First-principles data

Task: estimate the DFT-LDA result for Zn substituting for Y in ScYAlN3 [P3m1] (1 in 4).
Answer: lattice constant a 3.113 angstrom, lattice parameter c 7.655 angstrom, mean dopant–neighbour distance over the 6 closest atoms 2.316 angstrom and ΔV_atom/V_atom -2.715 %

Q: What does GGA-PBEsol give for the Ru-Fe-Pt compound RuFe2Pt [P4/mmm]?
A: The lattice constant a is 3.823 angstrom and the lattice parameter c is 3.490 angstrom.

Task: estimate the PBE+D3(BJ) result for hafnium(IV) selenide (HfSe2) [P63/mmc].
Answer: lattice constant a 3.634 angstrom, lattice parameter c 12.66 angstrom, mass density 7.715 g/cm3, mean nearest-neighbour (NN) spacing 2.687 angstrom and average interlayer spacing 6.332 angstrom
As measured, HfSe2 (P-3m1) has a density of 7.46 g/cm³.

Task: estimate the GGA-PBEsol result for B2 WMo.
Answer: lattice constant a 3.143 angstrom, mass density 14.97 g/cm3, mean nearest-neighbour (NN) spacing 2.722 angstrom and minimum interatomic distance 2.722 angstrom

Task: estimate the GGA-PBEsol result for a Cl-for-O substitution (site 2 of 4) in lanthanum orthotantalate (LaTaO4) [Cmc21] (1 in 16).
Answer: lattice constant a 3.925 angstrom, lattice constant b 15.35 angstrom, lattice parameter c 5.626 angstrom, mean dopant–neighbour distance over the 2 closest atoms 2.494 angstrom and ΔV_atom/V_atom 4.550 %

Task: estimate the r²SCAN+rVV10 result for a Cl-for-Se substitution (site 6 of 6) in SnGe7Se8 [Cm] (1 in 16).
Answer: lattice constant a 9.041 angstrom, lattice constant b 7.651 angstrom, lattice parameter c 11.03 angstrom, mean dopant–neighbour distance over the 3 closest atoms 2.857 angstrom and ΔV_atom/V_atom -0.979 %

Task: estimate the GGA-PBEsol result for a Zn-for-Pt substitution in Co-Pt-Ni compound Co2PtNi [Pmmm] (25% Zn).
Answer: lattice constant a 2.534 angstrom, lattice constant b 3.602 angstrom, lattice parameter c 5.070 angstrom, mean dopant–neighbour distance over the 12 closest atoms 2.565 angstrom and ΔV_atom/V_atom -1.515 %

Q: What does GGA-PBE give for P substituting for Ge (site 1 of 2) in 4H-Ge [P63/mmc] (1 in 32)?
A: The lattice constant a is 4.085 angstrom, the lattice parameter c is 13.28 angstrom, the mean dopant–neighbour distance over the 4 closest atoms is 2.476 angstrom and the ΔV_atom/V_atom is -0.042 %.

Q: What does rVV10 give for a Cl-for-S substitution in orthorhombic tin(II) sulfide [Pnma] (under +2.4% of biaxial strain in the (100) plane, 1 in 16)?
A: The lattice constant a is 11.36 angstrom, the lattice constant b is 4.162 angstrom, the lattice parameter c is 4.541 angstrom, the mean dopant–neighbour distance over the 3 closest atoms is 2.972 angstrom and the ΔV_atom/V_atom is 0.276 %.

Q: What does GGA-PBEsol give for the beryllium tantalum vanadium boride Be2TaVB2 [P-6m2]?
A: The lattice constant a is 3.211 angstrom and the lattice parameter c is 6.160 angstrom.

Task: estimate the r²SCAN result for a Sb-for-Se substitution in wurtzite cadmium(II) selenide (5.56% Sb).
Answer: lattice constant a 4.343 angstrom, lattice parameter c 7.156 angstrom, mean dopant–neighbour distance over the 4 closest atoms 2.758 angstrom and ΔV_atom/V_atom 0.968 %

Q: What does PBE+D3(BJ) give for a Nb-for-W substitution (site 2 of 4) in W4Se5Te3 [P3m1] (1 in 12)?
A: The lattice constant a is 3.374 angstrom, the lattice parameter c is 26.16 angstrom, the mean dopant–neighbour distance over the 6 closest atoms is 2.660 angstrom and the ΔV_atom/V_atom is 0.232 %.